hydroxylated wurtzite ZnO(0001), with 5.6 bridging OH per nm², after adsorbing 3.7 HF per nm², 1.08 nm² cell by r2SCAN+rVV10 (remark: a rebuilt layer, which a real surface needn't reach; from a provisional projection; the polar slab has an unscreened field) -> ⟨ICOHP⟩ of intact O–Zn back bonds, before modification, surface O sites taking up 1 added H -1.42 eV, average O-Zn back-bond ICOHP after surface modification (unbroken bonds, surface O with 1 added H) -1.72 eV